Computed values

| formula | symmetry | case | expt. | functional | computed VBM–CBM gap [eV] |
|---|---|---|---|---|---|
| CaAg2AlS4 | I-42m | - | - | HSEsol+SOC | 0.00 |
| SiC | Imm2 | +3% biaxial strain in the (001) plane, other dimensions held | unstrained SiC (6H, P63mc): band gap 3.0 eV (298 K) | HSE | 1.09 |
| Ag2HgSnS3Se | Cm | uniaxial strain ε = +1% along [010] | - | BEEF-vdW | 0.00 |
| CaTaIr2Al | I-4m2 | - | - | HSE | 0.00 |
| HfPtS3Se | Cm | - | - | LDA | 0.36 |
| Ca2AlAsO6 | Fm-3m | - | - | DD-r²SCANH | 5.50 |
| CsRbLi4F6 | Cmmm | - | - | PBEsol+D3(BJ) | 7.07 |
| NiV | Pm-3m | - | - | vdW-DF2 | 0.00 |
| Nb2VZn | P4/mmm | - | - | TM | 0.00 |
| Pt2Se3Te | P3m1 | uniaxial strain ε = +2% along [1-100] | - | r²SCAN+D3(BJ) | 0.00 |
| AgCu5 | P-62m | - | - | HSE | 0.00 |
| AgCu | P63/mmc | on the lattice of SnCu | - | optB88-vdW | 0.00 |
| SeIBr | P1 | - | - | r²SCANh | 1.54 |
| BeZnSi2As4 | I-42m | - | - | HSE | 1.15 |
| MoNbRuCu | P2/m | - | - | BEEF-vdW | 0.00 |
| orthorhombic BeSiN2 | Pna21 | at 5 GPa | - | HSE | 6.50 |